Computed values

We ran ωB97M-V/C-PCM//B3LYP-D4 on the aqueous cleavage of the Si-Si bond of SiH(OH)-SiH2 in the ring SiH(OH)(SiH2)3 (a cluster model of amorphous silicon) by F⁻ (associative pathway, 3 additional explicit waters, etchant concentration 1 mol/L) (remark: this method missed its lab check) and found that its Gibbs energy of the reactant complex relative to the separated reactants (25 °C) is 20.4 kJ/mol, its Gibbs energy of the first transition state relative to the separated reactants (Si-F forms, 25 °C) is 32.1 kJ/mol, its Gibbs energy of the first intermediate relative to the separated reactants (adduct, 25 °C) is 12.9 kJ/mol, its Gibbs energy of the second intermediate relative to the separated reactants (with the bond broken and a new group on the center, 25 °C) is -20.0 kJ/mol, its Gibbs energy of the third transition state relative to the separated reactants (H transfer, 25 °C) is -4.5 kJ/mol and its Gibbs energy of the product complex relative to the separated reactants (25 °C) is -109.0 kJ/mol.